Computed values

Q: What does PBEsol give for adsorbed Cl* on the (111) facet of copper (Cu) (Fm-3m) (Cl adsorbed mid-terrace on unreconstructed vicinal (332), coordinated to 1 terrace Cu, close-packed B-type steps (triangular microfacet), terrace width 11.7 Å, one Cl per 7.6 Å of step)?
A: The perpendicular distance d⊥ above the bulk-terminated terrace is 2.14 angstrom and the d_min(Cl-Cu) is 2.16 angstrom.

Q: What does r2SCAN give for an O atom (bonded to 4 In; 3.25 Å from the defect) at an O vacancy holding one H (charge -1; as H on metal; the missing O was bonded to 2 In, 1 Ga and 1 Zn; nearest metals Ga at 2.1 Å, In at 2.1 Å, Zn at 2.4 Å, In at 2.5 Å and In at 3.6 Å) in amorphous indium gallium zinc oxide with an atomic ratio of In:Ga:Zn = 3:2:1 (remark: such values missed their lab check; a learned potential made the glass; metals trap two of the electrons, and in HSE06 such forms are almost never as stable as charge +1; includes a lasting rearrangement of the glass)?
A: The NQCC C_Q for ¹⁷O is 2.36 MHz and the asymmetry parameter η of the electric field gradient tensor is 0.80.